Calculated properties

Formula, Symmetry, Theory, Result
Ba5SrS6, "C2/m, #12", DFT-HSE06, mean distance from S to its 6 nearest neighbours 3.175 Å
Sc4SbTeS2, "P2/m, #10", DFT-r2SCAN, mean distance from S to its 6 nearest neighbours 2.625 Å
Pb4CdTeS4, "Immm, #71", DFT-HSE06, mean distance from S to its 6 nearest neighbours 2.973 Å
Pb2Sn2SeSTe2, Pmm2, DFT-r2SCAN, mean distance from S to its 6 nearest neighbours 3.067 Å
Na2LaYTe3S, "Pm, #6", DFT-PBEsol, mean distance from S to its 6 nearest neighbours 3.049 Å; mean distance from Te to its 6 nearest neighbours 3.143 Å
SrPb4Se4S, "Immm, #71", DFT-HSE06, mean distance from S to its 6 nearest neighbours 3.039 Å
Pb4Cd3TeS2Se4, "Cm, #8", DFT-PBEsol, mean distance from S to its 6 nearest neighbours 2.888 Å; mean distance from Te to its 6 nearest neighbours 3.073 Å
Ba4SeSTe2, Pmm2, DFT-r2SCAN, mean distance from S to its 6 nearest neighbours 3.314 Å